First-principles data

formula  method  length of the new boron–phosphorus bond in the first reaction product [Å]  B-P Mayer BO (bond formed, product 1)  Hirshfeld atomic charge of boron in product 1 [e]  H-C distance (new bond, second product) [Å]  Mayer bond order (MBO) of the newly formed H–C bond in the second product
gas-phase reaction B(CH3)3 + PH3 → CH3B(CH3)PH2 + CH4  ωB97X-D3(BJ)  1.90  1.20  0.13  1.10  1.00